Simulation summary

At the MACE-MPA-0 (machine-learned potential) level, CsCa2TaO5 (Immm) shows a softest optical mode frequency at q = 0 (negative if unstable) of 86.17 1/cm.
According to SOGGA, TiIrRhPt (Pmmm) has a cell volume per atom of 14.0 Å^3/atom.
According to HSE06+D3(BJ), ordered In0.5Ga0.5S0.25Se0.75 (Pm) has a calculated band gap of 1.42 eV.
According to LDA, GaAl6Sb7 (I-4m2) has an electron effective mass of 0.20 m0.
According to PET-OMAD-S (machine-learned potential), K2AuBr2Cl2 (Cmmm) (-1% biaxial strain in the (001) plane) has a cell volume per atom of 30.0 Å^3/atom.
At the PBEsol level, BaSr3Li3AgAs4 (Cm) shows a formation energy from the elements of -0.97 eV/atom.
According to MACE-MPA-0 (machine-learned potential), NaCdIrH6 (F-43m) has a cell volume per atom of 9.5 Å^3/atom.
According to HSE06, NaInH4 (Cmcm) has a calculated band gap of 5.22 eV.